First-principles data

Within r2SCAN+rVV10, the reaction O-H* + MoCl5 → O-MoCl4* + HCl at a full inhibitor layer of acetic acid (bound by AcOH + OH* → C2H3O2* + H2O; 3.4 per nm²), less one molecule per cell, on amorphous SiO2 with 4.1 OH per nm² (1.45 nm² cell) (remark: one patch of a glass that a learned potential made; the slab has a lower form) is found to have a Bader charge of the reacting O atom at the transition state of -1.41 e, a Bader charge of the reacting H atom at the transition state of 0.49 e, a Bader charge of the reacting Mo atom at the transition state of 2.19 e and a Bader charge of the reacting Cl atom at the transition state of -0.48 e. Within r2SCAN+rVV10, the reaction Zr(NMe2)4 → Zr(NMe2)3* + NMe2* (Zr(NMe2)4 = tetrakis(dimethylamido)zirconium) on amorphous Al2O3 with 7.2 OH per nm² (1.11 nm² cell) (remark: crowded by its periodic images; one patch of a glass that a learned potential made; other bonds change too; the saddle may be that of another motion; the slab has a lower form) is found to have a Bader charge of the reacting O atom at the transition state of -1.50 e, a Bader charge of the reacting Al atom at the transition state of 2.58 e, a Bader charge of the reacting Zr atom at the transition state of 2.38 e and a Bader charge of the reacting N atom at the transition state of -1.39 e. Within r2SCAN+rVV10, the reaction Hf(NEtMe)4 → HfC12H32N4(H)* (in which the surface's O-H bond parts, with what it took from the surface in brackets; Hf(NEtMe)4 = tetrakis(ethylmethylamido)hafnium) at a full inhibitor layer of bis(dimethylamino)dimethylsilane (bound by SiMe2(NMe2)2 + H* → SiC4H12N* + C2H7N; 1.7 per nm²) on amorphous HfO2 with 6.7 OH per nm² (1.19 nm² cell) (remark: one patch of a glass that a learned potential made) is found to have a Bader charge of the reacting O atom at the transition state of -1.33 e, a Bader charge of the reacting H atom at the transition state of 0.56 e, a Bader charge of the reacting Hf atom at the transition state of 2.41 e and a Bader charge of the reacting N atom at the transition state of -1.22 e.